Computed values

Formula  Space group  Case  Method  Remark  Result
rhombohedral Al₁₂NiCu  R3̄, No. 148  uniaxial ε_[112̄0] = -1.5%, ε⊥ = 0  DFT (PBEsol)  -  electronic density of states near the Fermi level (within about 0.4 eV) 0.396 states/eV per atom; total energy per atom referenced to zero strain 1.959 meV atom⁻¹; applied uniaxial stress (σ > 0 for tension) -2.735 GPa
orthorhombic RuTiZrPb₃O₉  Amm2, No. 38  -  PBEsol+U  -  electronic density of states near the Fermi level (within about 0.4 eV) 0.215 states/eV per atom; spin polarization ratio near the Fermi energy -37.47 %; largest atomic spin magnetic moment 1.306 μB
orthorhombic CrPdO₄  Cmmm, No. 65  uud state  rMS-RPBEl  -  electronic density of states near the Fermi level (within about 0.4 eV) 0.249 states/eV per atom; spin polarization ratio near the Fermi energy 30.44 %; largest atomic spin magnetic moment 1.827 μB
triclinic Al₅Ir₂NiCo₂  P1, No. 1  ordered P1 structure  DFT (r2SCAN)  doubtful: a missing or small moment may come from starting with too little spin, or none  electronic density of states near the Fermi level (within about 0.4 eV) 0.387 states/eV per atom
triclinic C₁₂H₁₆Cl₂AuN₄O₈  P1̄, No. 2  -  DFT (LDA)  -  electronic density of states near the Fermi level (within about 0.4 eV) 0.066 states/eV per atom
trigonal Ti₂V₃Se₇Te₃  P3m1, No. 156  in the unit cell of Hf₃Ti₂Se₇Te₃  rev-vdW-DF2  -  electronic density of states near the Fermi level (within about 0.4 eV) 0.730 states/eV per atom; spin polarization ratio near the Fermi energy 55.62 %; largest atomic spin magnetic moment 1.387 μB
orthorhombic MoTaSi  Pnma, No. 62  -  DFT (r2SCAN)  -  electronic density of states near the Fermi level (within about 0.4 eV) 0.631 states/eV per atom
trigonal TiZr₃Sb₄  P3m1, No. 156  -  r²SCAN+SOC  -  electronic density of states near the Fermi level (within about 0.4 eV) 0.556 states/eV per atom
tetragonal Sn₃AuPd₁₂  P4/mmm, No. 123  -  hybrid DFT (HSE06)  -  electronic density of states near the Fermi level (within about 0.4 eV) 0.381 states/eV per atom
tetragonal Ni₂PtMnW₂  P4mm, No. 99  (100) plane strained biaxially by +1.6%, remaining dimensions unchanged  SOGGA  -  electronic density of states near the Fermi level (within about 0.4 eV) 0.918 states/eV per atom; largest atomic spin magnetic moment 2.839 μB
orthorhombic In₂Sb₂B₃N₇  Imm2, No. 44  -  DFT (PBEsol)  -  electronic density of states near the Fermi level (within about 0.4 eV) 0.146 states/eV per atom
tetragonal InNi₈  I4/mmm, No. 139  AFM stacking of FM (001) layers  DFT (PBEsol)  -  electronic density of states near the Fermi level (within about 0.4 eV) 1.967 states/eV per atom; largest atomic spin magnetic moment 0.000 μB; relative energy E_rel (FM-initialized state taken as zero) 11.88 meV per Ni atom
hexagonal GaMg₂  P6̄2c, No. 190  -  DFT (LDA)  -  electronic density of states near the Fermi level (within about 0.4 eV) 0.359 states/eV per atom
tetragonal Hg₃Mn₂Hf  P4/mmm, No. 123  -  DFT (r2SCAN)  -  electronic density of states near the Fermi level (within about 0.4 eV) 0.579 states/eV per atom; largest normal-mode wavenumber at the simulation cell's Brillouin-zone center 173.5 cm⁻¹; largest atomic spin magnetic moment 4.324 μB
tetragonal Co₂P  I4/mmm, No. 139  -  DFT (LDA)  doubtful  electronic density of states near the Fermi level (within about 0.4 eV) 0.682 states/eV per atom
orthorhombic PtPdV  Fmm2, No. 42  -  DFT (r2SCAN)  -  electronic density of states near the Fermi level (within about 0.4 eV) 0.726 states/eV per atom; energy per atom referenced to the Pmmm atomic arrangement -6.022 meV atom⁻¹